{"formula": "reaction Ru(Me-amd)(CO)* → Ru(CO)* + Me-amd* on Ru(10-15) precovered with 11.8 O per nm²", "case": "1.35 nm² cell, Me-amd: N,N'-dimethylacetamidinate", "xc": "r2SCAN+rVV10//rev-vdW-DF2", "remark": "the same calculation in rev-vdW-DF2 missed its lab check on clean surfaces' barriers; the layer rearranges into a higher form than its reference, and a lower one may exist; the saddle has no imaginary mode on a rigid slab; the search may have missed a lower arrangement of the layer; DFT didn't follow the whole path", "activation barrier for the back reaction starting from separately adsorbed products [eV]": 2.89}